With PET-OMAD-S (machine-learned potential), we obtain for ordered GaSi0.25Ge0.75Te [Cm] (remark: doubtful: it includes the strain energy of another functional's geometry) a ΔH_mix relative to GaGeTe (R-3m) and GaSiTe (R-3m) of 0.332 meV per atom.
With vdW-DF, we obtain for ordered GaSi0.5Ge0.5Te [Cm] a ΔH_mix relative to GaGeTe (R-3m) and GaSiTe (R-3m) of 7.268 meV per atom.